Calculations on CaSn₂O₃ (Pnma) with HSE06, on the structure from r2SCAN+rVV10, of the electrons alone, at long wavelengths yield an optical birefringence from the HSE06 hybrid functional of 0.078 and a refractive index n (HSE06) of 2.304.

Calculations on GeTe (Pnma) with HSE06, on the structure from r2SCAN+D4, of the electrons alone, at long wavelengths yield an optical birefringence from the HSE06 hybrid functional of 0.820 and a refractive index n (HSE06) of 3.963. Measurements on GeTe (distorted rock-salt, R3m) find a refractive index of 6 (electronic part, low-frequency (long-wavelength) limit).

With HSE06, on the structure from r2SCAN+rVV10, of the electrons alone, at long wavelengths, we obtain for Cs₂LiAlCl₆ (P3̄m1) an optical birefringence from the HSE06 hybrid functional of 0.002 and a refractive index n (HSE06) of 1.656.

Calculations on CdGa₂Se₄ (I4/m) with HSE06, on the structure from r2SCAN+rVV10, of the electrons alone, at long wavelengths yield an optical birefringence from the HSE06 hybrid functional of 0.089 and a refractive index n (HSE06) of 2.548.